Au2TiF6 in P-31m | GGA-PBEsol | computed smallest direct gap 0.949 eV